Calculated properties

Formula; Space group; Case; Functional; Remark; Result
iron(III) bromide (FeBr3); R-3; temp. 600 K; r2SCAN+U+rVV10; -; "lattice thermal conductivity 1.2 W/(m K); isotopically pure lattice thermal conductivity 1.2 W/(m K); lattice thermal conductivity in 100 nm grains 1.0 W/(m K); lattice thermal diffusivity 0.77 mm²/s; isochoric heat capacity 1.49 MJ/(m³ K); heat capacity weighted anharmonic linewidth percent of frequency 5.3"
BaGd2O4; Pnma; at 300 K; r²SCAN; -; "lattice thermal conductivity (a) 3.4 W/(m K); lattice thermal conductivity (b) 7.2 W/(m K); lattice thermal conductivity (c) 3.0 W/(m K)"
Fe1 O6 Sb1 Sn1; P4_2nm; temp. 300 K; r2SCAN+U; -; "lattice thermal conductivity (a) 23 W/(m K); lattice thermal conductivity (b) 23 W/(m K); lattice thermal conductivity (c) 26 W/(m K)"
SrTaO3; Pnma; at 300 K; r²SCAN; "metallic, and in good metals electrons carry most of the heat; the lattice part leaves out scattering by electrons, so may be too high"; "lattice thermal conductivity 5.9 W/(m K); isotopically pure lattice thermal conductivity 5.9 W/(m K); lattice thermal conductivity in 100 nm grains 5.2 W/(m K); lattice thermal diffusivity 2.3 mm²/s; isochoric heat capacity 2.58 MJ/(m³ K); heat capacity weighted anharmonic linewidth percent of frequency 2.0"
LiScPdGe; F-43m; at 600 K; r²SCAN; -; "lattice thermal conductivity 3.3 W/(m K); isotopically pure lattice thermal conductivity 3.4 W/(m K); lattice thermal conductivity in 100 nm grains 2.7 W/(m K); lattice thermal diffusivity 1.3 mm²/s; isochoric heat capacity 2.64 MJ/(m³ K); heat capacity weighted anharmonic linewidth percent of frequency 2.5"
C3 Y4; I-43d; temp. 600 K; r²SCAN; -; "lattice thermal conductivity 2.1 W/(m K); isotopically pure lattice thermal conductivity 2.1 W/(m K); lattice thermal conductivity in 100 nm grains 1.9 W/(m K); lattice thermal diffusivity 0.91 mm²/s; isochoric heat capacity 2.27 MJ/(m³ K); heat capacity weighted anharmonic linewidth percent of frequency 5.7"
Mg2VO3(PO4); Cm; at 300 K; r²SCAN; -; "lattice thermal conductivity (a) 2.7 W/(m K); lattice thermal conductivity (b) 2.7 W/(m K); lattice thermal conductivity (c) 3.1 W/(m K)"
K1 Mn1 P1; P4/nmm; temp. 300 K; r²SCAN; -; "lattice thermal conductivity (a) 11 W/(m K); lattice thermal conductivity (b) 11 W/(m K); lattice thermal conductivity (c) 2.1 W/(m K)"